First-principles data

At the PET-OMat-S (machine-learned potential) level, the (11-20) face of BaAlSnH in P3m1 (t_film = 9.1 Å) shows a surface energy per unit area of 0.7 J/m^2.
At the WC level, the (11-20) face of MgPbSnSe3 in P3m1 (t_film = 8.3 Å) (remark: doubtful: it includes the strain energy of another functional's geometry) shows a surface energy per unit area of 0.4 J/m^2.
According to HSEsol, the (100) face of Pt2Sn in I4/mmm (t_film = 3.9 Å) (remark: doubtful: it includes the strain energy of another functional's geometry) has a surface energy per unit area of 1.6 J/m^2.
At the DFT-LDA level, the (010) surface of InGaS2 in C2/c (11.9 Å film) (remark: doubtful: it includes the strain energy of another functional's geometry) shows a surface energy per unit area of 0.3 J/m^2.
According to DFT (PBEsol), the (110) face of Heusler TiCo2Sn in Fm-3m (t_film = 8.5 Å) has a surface energy per unit area of 1.8 J/m^2.
According to PET-OMat-S (machine-learned potential), the (101) face of RuNi2Al3 in P4/mmm (t_film = 5.6 Å) has a surface energy per unit area of 2.3 J/m^2.
According to PET-OMAD-S (machine-learned potential), the (11-20) face of BaSbAs in P3m1 (t_film = 9.6 Å) (remark: doubtful) has a surface energy per unit area of 0.3 J/m^2.
According to r2SCAN meta-GGA, the (100) surface of Al3P2Sb in Imm2 (12.1 Å film) has a surface energy per unit area of 0.8 J/m^2.
At the HSE06 hybrid DFT level, the (101) surface of Cr8Rh in I4/mmm (10.8 Å film) (remark: doubtful: it includes the strain energy of another functional's geometry) shows a surface energy per unit area of 3.4 J/m^2.
At the DFT (PBEsol) level, the (10-10) face of Ti6GeSi2 in P-62m (t_film = 17.8 Å) shows a surface energy per unit area of 2.6 J/m^2.
According to HSE06 hybrid DFT, the (100) face of LaAu2GaSn in P4/nmm (t_film = 9.1 Å) (remark: doubtful: it includes the strain energy of another functional's geometry) has a surface energy per unit area of 1.0 J/m^2.
At the r2SCAN meta-GGA level, the (100) face of Hf4NbC5 in I4/m (t_film = 7.2 Å) shows a surface energy per unit area of 2.6 J/m^2.
According to r2SCAN meta-GGA, the (001) face of TiCoGa2 in Cmcm (t_film = 12.3 Å) has a surface energy per unit area of 1.9 J/m^2.
According to SevenNet-l3i5 (machine-learned potential), the (110) surface of Fe4Ge in I4/m (8.7 Å film) has a surface energy per unit area of 2.1 J/m^2.
According to optB88-vdW, the (010) surface of Mg2Zn3Al2 in C2/m (10.2 Å film) (remark: doubtful: it includes the strain energy of another functional's geometry) has a surface energy per unit area of 0.9 J/m^2.
According to HSE06 hybrid DFT, the (100) face of Li2HgHF6 in C2/m (t_film = 5.6 Å) (remark: doubtful: it includes the strain energy of another functional's geometry) has a surface energy per unit area of 0.2 J/m^2.
At the PET-OMat-S (machine-learned potential) level, the (110) face of CaZr4Zn5 in P4/mmm (t_film = 9.5 Å) shows a surface energy per unit area of 1.2 J/m^2.
According to DFT (PBEsol), the (010) surface of NaHgSe in C2/m (10.7 Å film) has a surface energy per unit area of 0.2 J/m^2.
At the r2SCAN meta-GGA level, the (110) face of MoRu3Si2 in P4/mmm (t_film = 8.1 Å) shows a surface energy per unit area of 2.3 J/m^2.
At the r2SCAN meta-GGA level, the (001) face of MnPd10 in C2/m (t_film = 17.7 Å) (remark: doubtful) shows a surface energy per unit area of 1.8 J/m^2.
According to BEEF-vdW, the (100) face of CeRh2B2C in I4/mmm (t_film = 5.7 Å) (remark: doubtful: it includes the strain energy of another functional's geometry) has a surface energy per unit area of 2.0 J/m^2.
At the DFT-LDA level, the (100) face of CaPdBN in P4/nmm (t_film = 9.3 Å) (remark: doubtful: it includes the strain energy of another functional's geometry) shows a surface energy per unit area of 1.5 J/m^2.
At the r2SCAN meta-GGA level, the (11-20) face of Zr4Sb2AsP in P-3m1 (t_film = 5.7 Å) (remark: doubtful: it includes the strain energy of another functional's geometry) shows a surface energy per unit area of 1.5 J/m^2.
At the r2SCAN meta-GGA level, the (001) face of SrAuSn2 in Cmcm (t_film = 9.3 Å) shows a surface energy per unit area of 0.6 J/m^2.
According to HSE06 hybrid DFT, the (111) face of Ba2IrO6 in Fm-3m (t_film = 14.0 Å) (remark: doubtful: it includes the strain energy of another functional's geometry) has a surface energy per unit area of 0.2 J/m^2.
At the DFT (PBEsol) level, the (100) face of Co2PdSi2 in P4/mbm (t_film = 13.2 Å) shows a surface energy per unit area of 2.5 J/m^2.
At the HSE06 hybrid DFT level, the (10-10) face of Y2PdAs2 in P63mc (t_film = 11.0 Å) (remark: doubtful: it includes the strain energy of another functional's geometry) shows a surface energy per unit area of 1.6 J/m^2.
At the HSE06 hybrid DFT level, the (101) surface of Mg2Pd in I4/mcm (8.4 Å film) (remark: doubtful: it includes the strain energy of another functional's geometry) shows a surface energy per unit area of 1.0 J/m^2.
At the HSE06 hybrid DFT level, the (100) surface of MoPtNi2 in I4/mmm (7.5 Å film) (remark: doubtful: it includes the strain energy of another functional's geometry) shows a surface energy per unit area of 2.6 J/m^2.
At the DFT (PBEsol) level, the (100) face of UBiTe in P4/nmm (t_film = 10.9 Å) shows a surface energy per unit area of 0.8 J/m^2.
At the MACE-MPA-0 (machine-learned potential) level, the (11-20) surface of Hg2Zn2S3Te in P3m1 (6.1 Å film) shows a surface energy per unit area of 0.1 J/m^2.
At the HSE06 hybrid DFT level, the (11-20) face of ordered Sr0.5Ca0.5F in R-3m (t_film = 12.3 Å) (remark: doubtful: it includes the strain energy of another functional's geometry) shows a surface energy per unit area of 0.4 J/m^2.